transition-state theory on r²SCAN+rVV10 (no better than guessing on published processes) predicts that the initial uptake of bis(cyclopentadienyl)ruthenium after the inhibitor (dimethylamino)trimethylsilane (100 Pa; a layer with a one-molecule gap in each cell wherever it stays, which leaves SiOCH with none) on bare Ru(0001) vs. methylated amorphous SiO2 standing in for SiOCH, σ(Si-CH3) = 2.8 nm⁻², σ(OH) = 1.4 nm⁻² (precursor at 10 Pa) (remark: this method missed its lab check on sticking probabilities; first steps on ideal surfaces, not a film's selectivity; one patch of a glass that a learned potential made; the slab may have a lower form; this approach missed its lab check on selectivity; uptake on Ru(0001) may be too high; uptake on SiOCH may be too low) has a base-10 logarithm of the uptake rate on Ru(0001) relative to SiOCH at 150 °C of 23.9, a base-10 logarithm of the uptake rate on Ru(0001) relative to SiOCH at 250 °C of 19.2 and a base-10 logarithm of the uptake rate on Ru(0001) relative to SiOCH at 350 °C of 16.1.